First-principles data

compound & system & theory & remark & isotropic hyperfine parameter a for ¹⁷O [MHz] & anisotropic part b of the ¹⁷O hyperfine interaction (A∥ = a$_{iso}$ + 2b) [MHz] & ¹⁷O quadrupole coupling constant [MHz] & site spin magnetisation (Voronoi-cell integration) [electrons] \\
\hline
ferroelectric orthorhombic HfO$_2$ & O$_{\mathrm{i}}$–Ti$_{\mathrm{Hf}}$, charge -1, spin 1/2, about C1 symmetry, nucleus: O with 1 Ti at 1.92 Å, 1 O at 2.02 Å and 2 Hf at 2.08 to 2.39 Å, part of the defect, 2.02 Å from the atom with the most spin & DD-PBE0 on HSE06 geometries & this charge is never the stable one; the electron may be partly the host's own & -77.1 & -62.2 & -5.55 & 0.379 \\